DFT results

C2H7N7O3 in Fdd2 by r²SCAN+rVV10 => m_h* (∥ c) 11 m₀, m_h* along b 27 m₀, hole effective mass along the a axis 33 m₀
Ag3AsSe3 in No. 161 by DFT (r2SCAN) => As–Se nearest-neighbor distance 2.43 Å, Ag–Se nearest-neighbor distance 2.56 Å
Rb2TlBiF6 in No. 14 by DFT (r2SCAN) => V_zz at the Bi nucleus 3.67 ×10²¹ V/m², quadrupole asymmetry parameter for bismuth 0.32, magnitude of the Bi quadrupole coupling constant 37.4 MHz, position of the highest-frequency peak in the bismuth NQR spectrum 6.18 MHz
HfMn2Ge2 in No. 139 by DFT (r2SCAN) => calculated band gap 0.00 eV
ScGaAl in No. 62 by DFT (r2SCAN) => L* (CIELAB colour) 77, a* coordinate in CIELAB color space 1, yellowness (b*) -1, C* 1
Na4MoO5 in No. 2 by DFT (r2SCAN) => C44 38.4 GPa, C55 35.2 GPa, C66 37.2 GPa, C14 -3.0 GPa, C15 -1.5 GPa, C16 -2.1 GPa
ordered Zr0.25Ti0.75Se2 in No. 166 by r²SCAN+rVV10 => N_4d(E_F) of Zr in states/(eV·Zr atom) 0.096, N_3d(E_F) of Ti in states/(eV·Ti atom) 0.19, N_4p(E_F) of Se in states/(eV·Se atom) 0.051
V2MnFe in No. 225 by r²SCAN with spin–orbit coupling => total spin magnetisation (μ₀M_spin) 0.22 T
RaSrAl4O8 in No. 44 by DFT (r2SCAN) => ΔE_f -3.32 eV per atom
ZnPuF6·3H2O in No. 2 by r²SCAN+U => μ_0M_s 0.28 T
KBaRhO3 in C2/m by DFT (r2SCAN) => magnitude of the Ba quadrupole coupling constant 28.1 MHz, position of the highest-frequency peak in the barium NQR spectrum 15.5 MHz, V_zz at the Rh nucleus -9.80 ×10²¹ V/m², quadrupole asymmetry parameter for rhodium 0.73
SmPS in No. 62 by DFT (r2SCAN) => C44 42.6 GPa, C55 42.3 GPa, C66 47.2 GPa